DFT results

C4H5N3O2 in P1, at 4 GPa by HSE06+D3 → longest C bond length in the first coordination shell 1.397 Å, relative change in volume ΔV/V_0 -15.60 %
Zn2RhAl3 in R-3m, at 10 GPa by DFT-PBEsol → c33 292.1 GPa, c44 70.24 GPa, Poisson's ratio (Hill) 0.314, longitudinal sound velocity v_l (polycrystalline) 6.196 km s⁻¹, shear sound speed (polycrystalline) 3.225 km s⁻¹, Debye temperature (elastic) 443.9 K
SnFe3Se2 in P63/mmc, on the lattice of Fe3SnTe2 by r2SCAN+rVV10 → D(E) averaged from about 0.4 eV below to about 0.4 eV above E_F 0.615 states/eV per atom, spin polarization near the Fermi level -64.27 %, largest local spin magnetic moment μ_spin 3.065 μB, m_L (most magnetic element) 0.084 μB
C2H4N2NiO4 in P21/c by rVV10 (remark: not the ground state; without LO-TO splitting) → top zone-centre optical mode 3463 1/cm
YOI in R-3m, +1.2% biaxial strain in the (0001) plane by DFT (LDA) → electron effective mass m* 1.28 m₀
Zr2TiS5Se in Cm, -0.75% biaxial strain in the (001) plane by PBE0 → calculated minimum direct energy gap 2.004 eV, median of the optical transition energies 5.166 eV
ordered Hg0.5Cd0.5Se0.5Te0.5 in P3m1 by Stillinger-Weber (force field) → mean atomic volume 30.8 Å³ per atom
C8H9BrN2O3 in P-1 by DFT (LDA) → calculated bandgap energy 3.22 eV